{"formula": "a-InGaZnO4 cooled at a rate of 3 × 10¹² K/s", "case": "In atom (with a share of the trapped electrons; neighbours O at 2.12, 2.22, 2.27 and 2.28 Å; nearest metal In at 2.82 Å; 4.11 Å from the defect) at interstitial H (charge -1; as a hydroxyl; nearest metals In at 2.3 Å, Ga at 2.5 Å, In at 2.5 Å, Ga at 2.8 Å and Zn at 3.0 Å)", "xc": "HSE06 on r2SCAN geometries", "remark": "such values missed their lab check, which had only other elements; a learned potential made the glass; metals trap two of the electrons, and in HSE06 such forms are almost never as stable as charge +1", "C_Q(¹¹⁵In) [MHz]": -393, "quadrupolar asymmetry parameter η_Q": 0.28}